[rVV10] trigonal ordered Sn1.5Si0.5C (P3m1), at 4 GPa: volume = 18 Å3/atom